Simulation summary

According to TPSS, La2TaNbO8 [P2] has a hole conductivity effective mass (directional harmonic mean) of 1.899 m_0.
According to PBE+D3(BJ), a two-dimensional crystal of PtS$_2$ [P$\bar{3}$m1, trigonal] (3 layers) has a hole conductivity effective mass (directional harmonic mean) of 1.081 m_0.